Calculated properties

Formula; Space group; System; Method; Remark; Result
reaction Ti(Cp)* → Ti* + (Cp)* on Si/Ti-terminated Ti5Si3(0001); -; -; optB88-vdW//rev-vdW-DF2; the same calculation in rev-vdW-DF2 missed its lab check; activation barrier from the adsorbed reactant 1.35 eV
uncovered (0001) face of ruthenium; -; "band of the rock of CH2 bonded to three Ru (mixed with the wag of CH2 bonded to three Ru; one mode per cell) at the reacting site after the step Me* → CH2* + H* (earlier: Me is adsorbed alone), 1.0 nm² cell"; PBEsol; "not checked against measurements; the product may have lower forms"; infrared intensity (per cell, field normal to the surface) 0.5 km/mol
amorphous Ga-Zn oxide (Ga:Zn = 2:1); -; "Ga atom (bonded to 5 O; to 4 O without the defect; 3.86 Å from the defect) at an O vacancy holding one H (charge +1; as H on metal; the missing O was bonded to 3 Ga; nearest metals Ga at 1.6 Å, Ga at 2.2 Å, Ga at 2.7 Å, Zn at 3.2 Å and Ga at 3.5 Å)"; LAK on r²SCAN geometries; "such values missed their lab check; a learned potential made the glass"; quadrupole coupling C_Q of ⁷¹Ga -8.8 MHz
Cu(dmap)2 + OH → Cu(CH3N(CH3)CHCH(CH3)O)(dmap) + H2O (gas-phase abstraction); -; dmap: 1-dimethylamino-2-propoxide; transition-state theory with Eckart tunneling on ωB97M-V//ωB97X-D3(BJ); "not checked against measurements; spin-contaminated; overstated, as the saddle lies below the reactants"; "log10 of the rate constant in cm³ molecule⁻¹ s⁻¹ (100 °C, high-pressure limit) -13.3; log10 of the rate constant in cm³ molecule⁻¹ s⁻¹ (200 °C, high-pressure limit) -13.4; log10 of the rate constant in cm³ molecule⁻¹ s⁻¹ (300 °C, high-pressure limit) -13.5; log10 of the rate constant in cm³ molecule⁻¹ s⁻¹ (400 °C, high-pressure limit) -13.4"
wurtzite aluminum nitride; P6_3mc; Au_Al defect, net spin 2 μB at charge 0 and 1 μB at charge -1; DD-r²SCAN; such values missed their lab check; "relaxation energy (charge 0, from the geometry of charge -1) 0.55 eV; Huang Rhys factor (charge 0, from the geometry of charge -1) 15; effective phonon energy (charge 0, along the 0/-1 configuration coordinate) 27 meV; relaxation energy (charge -1, from the geometry of charge 0) 0.58 eV; Huang Rhys factor (charge -1, from the geometry of charge 0) 15; effective phonon energy (charge -1, along the 0/-1 configuration coordinate) 29 meV"
hydroxylated anatase-phase TiO2 (001), terminal OH site density 4.7 per nm²; -; "reaction O-H* + Si2Cl6 → O-Si(SiCl3)Cl2* + HCl (first ligand exchange; SiCl3 = trichlorosilyl), 1.28 nm² cell"; RPBE//r²SCAN+rVV10; "not checked against measurements; other bonds change too"; "reaction energy (from the separated reactants to the separated products) 0.66 eV; reaction energy (from the separated reactants to the adsorbed products, before desorption) 1.12 eV; desorption energy of the gaseous product -0.46 eV"
6-atom Nb cluster on TiN(111) terminated by a complete O layer at the positions of the next N layer; -; lowest form found, unreacted with the surface; PBEsol; "the same calculation in r2SCAN+rVV10 missed its lab check; a larger cell may hold a lower, longer shape; the program warned about an electronic state; an idealized termination"; binding energy per atom against free atoms (positive if bound) 5.98 eV
a shorted capacitor of polar (Pca21) Hf0.5Zr0.5O2 (111) between Pt(111) electrodes; -; 6 cation planes thick, ordered alloy, fcc Pt strained to fit the film, abrupt single-domain model, polarization counted from cubic fluorite, with 1/2 O added for each outermost cation at its top interface; r²SCAN+rVV10; "not checked against measurements; an electrode reconstructed; such voltages were far off in lab checks, mostly with the wrong sign"; built-in voltage (top electron barrier minus bottom, at zero displacement field) 0.82 V